The point defect Sr_K in cubic perovskite potassium iron(II) fluoride (1 out of 8) was studied in r2SCAN+rVV10 (remark: doubtful: the cells may be in different spin or electronic states, so their differences needn't come from the stated change), where its energy of substitution equals -2.60 eV.
Within r2SCAN meta-GGA, Zn substituting for Cu in CuAlS2 (P-4m2) (1 in 16) (remark: doubtful) is found to have an energy of substitution of 1.27 eV.